Calculated properties

ordered Cs$_{2}$Si$_{2}$Te$_{1.5}$Se$_{3.5}$ (P2$_{1}$3), temperature: 150; r2SCAN+rVV10; c-axis κ$_{lat}$ at 150 K from first-principles Boltzmann transport (r²SCAN) 0.22 W m⁻¹ K⁻¹